When LiBiO3 [R-3c] ((0001) in-plane biaxial strain of -2%) is calculated with DFT-PBEsol, the strain component in the direction normal to (0001) is 1.976 %. We ran DFT-r2SCAN on TaSnS2 [P6_3/mmc] and found that its density of states N(E) averaged over approximately E_F ± 0.2 eV is 0.301 states/eV per atom. Measurements on unstrained InN (zincblende, F-43m) find a band gap of 0.61 eV (direct). When InN [F-43m] (-4.5% biaxial strain in the (001) plane, other dimensions held) is calculated with DFT-r2SCAN (remark: doubtful: so small a gap may close between the k-points), the calculated bandgap is 0.05 eV. In the lab, CsCdF3 (Pm-3m) shows a Poisson's ratio of 0.307 (cubic perovskite, 298 K, Hill average of single-crystal elastic constants, ultrasonic pulse), a longitudinal speed of sound of 4.226 km/s (cubic perovskite, 298 K, Hill average of single-crystal elastic constants, ultrasonic pulse) and a Debye temperature of 284.2 K (perovskite (cubic), 298 K, from elastic constants, from room-temperature elastic constants, Hill average). When cubic perovskite CsCdF3 is calculated with PBE+U, the Poisson's ratio (Voigt–Reuss–Hill average) is 0.305, the aggregate compressional wave velocity V_P is 4.027 km/s, the v_t (polycrystal) is 2.132 km/s and the θ_D from the mean sound velocity is 265.9 K. We ran DFT-PBE on TiHfCN [R3m] (uniaxial strain ∥ [1-100]: +3.6%) and found that its density of states N(E) averaged over approximately E_F ± 0.2 eV is 0.317 states/eV per atom, its average electron speed at the Fermi level is 6.205 10⁵ m/s, its ΔE vs. the undeformed cell is 18.49 meV per atom and its tension-positive uniaxial stress is 14.34 GPa. We ran PET-OMAD-S (machine-learned potential) on Pd5B [I4/mmm] (uniaxial strain ∥ [110]: +2.4%) and found that its ΔE vs. the undeformed cell is 3.924 meV per atom and its tension-positive uniaxial stress is 3.792 GPa. When Fe8Co7Ni [P4/mmm] ((001) in-plane biaxial strain of -2%) is calculated with r2SCAN+rVV10, the density of states N(E) averaged over approximately E_F ± 0.4 eV is 0.492 states/eV per atom, the near-E_F spin polarization is -52.68 % and the maximum spin magnetic moment on a single atom is 3.042 μ_B. When zinc-blende SiGe [F-43m] is calculated with DFT-PBEsol, the bulk modulus B is 81 GPa. We ran DFT-r2SCAN on Rb2CrMo3O12 [R-3m] and found that its net magnetic moment μ is 0.11 μB per atom. When K2NaCl3 [P-3m1] (+2.4% biaxial strain in the (0001) plane, other dimensions held) is calculated with DFT-PBEsol, the mean electronic dielectric constant ε_∞ is 2.355, the mean long-wavelength refractive index is 1.534 and the birefringence (n_e − n_o) is 0.003. We ran DFT-PBEsol on SrHfCu8Ge2 [Cmmm] ((010) in-plane biaxial strain of -0.8%) (remark: doubtful) and found that its ΔE vs. the undeformed cell is 1.366 meV per atom. We ran DFT (LDA) on VMoN2 [P4/mmm] and found that its density of states N(E) averaged over approximately E_F ± 0.2 eV is 0.805 states/eV per atom and its maximum spin magnetic moment on a single atom is 0.000 μ_B. When Pt2Cu3 [I4/mmm] is calculated with SevenNet-0 (machine-learned potential) (remark: doubtful: it relaxed to a cell whose proportions differ from the given one's by over 8%), the bulk modulus B is 197 GPa. When MgSiAs2 [P3m1] is calculated with DFT-r2SCAN (remark: without LO-TO splitting), the highest Γ-point phonon frequency is 455 cm^-1. Experiment gives Bi (phase not stated) a band gap of 0.8 eV (monolayer, planar honeycomb bonded to SiC(0001), topologically nontrivial gap). When Bi [C2/m] is calculated with PBE+SOC, the calculated bandgap is 0.00 eV. When unstrained LiAlO2 (α, R-3m) is measured, a = 2.799, c = 14.18 Å and the density is 3.401 g/cm³. When alpha-LiAlO2 ((0001) in-plane biaxial strain of -1%) is calculated with DFT-PBE, the cell parameter a is 2.797 Å, the c is 14.37 Å, the theoretical density is 3.374 g cm⁻³, the average nearest-neighbor distance is 1.966 Å, the minimum first-shell distance around Al is 1.918 Å and the d_max from Al to its first coordination shell is 1.918 Å.